DFT results

- orthorhombic nickel ditelluride (No. 63): HSE12s DOS near EF (about ±0.2 eV) 0.469 states/eV per atom
- tetragonal In₂GeS₄ (No. 119): DFT (LDA) DOS near EF (about ±0.2 eV) 0.182 states/eV per atom
- cubic tantalum mononitride, P = 2.5 GPa: OFR2 DOS near EF (about ±0.2 eV) 0.412 states/eV per atom, average electron speed at the Fermi level 9.859 10⁵ m/s
- tetragonal Pd₃MnTi₄ (No. 123): DFT-PBEsol DOS near EF (about ±0.2 eV) 1.035 states/eV per atom
- tetragonal NbRbCs₂OF₅ (No. 107), (100) plane strained biaxially by +1%: DFT (LDA) DOS near EF (about ±0.2 eV) 0.538 states/eV per atom, energy relative to the unstrained structure 0.773 meV atom⁻¹, average in-plane stress (tensile positive) 0.607 GPa
- Zr2Nb2B3 (C2/m): r²SCAN+rVV10 DOS near EF (about ±0.2 eV) 0.457 states/eV per atom
- orthorhombic Au₃Zr (No. 59), (010) plane strained biaxially by +1.5%: DFT (LDA) DOS near EF (about ±0.2 eV) 0.528 states/eV per atom
- rhombohedral CuCo (No. 166), P = 10 GPa: DFT-r2SCAN DOS near EF (about ±0.2 eV) 0.528 states/eV per atom, average electron speed at the Fermi level 5.323 10⁵ m/s, spin polarisation in the vicinity of the Fermi level -49.44 %, highest spin magnetic moment among all atomic sites 1.829 μB, relative enthalpy ΔH vs. the P-3m1 polymorph 72.72 meV atom⁻¹
- tetragonal Rh₂V₅Ta (No. 115): DFT-r2SCAN (remark: doubtful: the average over energy may be far from the value at the Fermi level itself, and can even change the other way) DOS near EF (about ±0.2 eV) 0.704 states/eV per atom
- rock salt cadmium selenide, [110], [001] shear strain component = +5.4%: AM05 DOS near EF (about ±0.2 eV) 0.288 states/eV per atom, average electron speed at the Fermi level 4.073 10⁵ m/s
- cubic AlFeMn₂ (No. 225): DFT-r2SCAN (remark: not the ground state) DOS near EF (about ±0.2 eV) 0.732 states/eV per atom, average electron speed at the Fermi level 3.275 10⁵ m/s, spin polarisation in the vicinity of the Fermi level -43.43 %, highest spin magnetic moment among all atomic sites 3.145 μB
- W2TiSe6 (P-6m2), on the lattice of W2TiS6: LAK DOS near EF (about ±0.2 eV) 0.131 states/eV per atom